Calculated properties

With PBEsol, we obtain for interstitial Sn in β-Ga2O3 (space group C2/m) (in the lowest form on its migration path) (remark: a rival form or path lies close; not checked against measurements) a lowest principal value of the defect elastic dipole, q = +2, Fermi energy at the valence-band maximum (expansion positive) of 21.0 eV, a median eigenvalue of Pij for q = +2 and EF = Ev (positive = lattice expansion) of 28.2 eV and a largest elastic dipole eigenvalue at charge +2, Fermi energy at the valence-band maximum (positive if the lattice expands) of 31.7 eV. With HSE06, we obtain for interstitial As in alpha-quartz SiO2 (space group P3221) (in the lowest form on its migration path) (remark: a rival form or path lies close; depends on the cell's size; not checked against measurements) a lowest principal value of the defect elastic dipole, q = -1, Fermi energy at the valence-band maximum (expansion positive) of -2.0 eV, a median eigenvalue of Pij for q = -1 and EF = Ev (positive = lattice expansion) of 9.7 eV and a largest elastic dipole eigenvalue at charge -1, Fermi energy at the valence-band maximum (positive if the lattice expands) of 14.1 eV.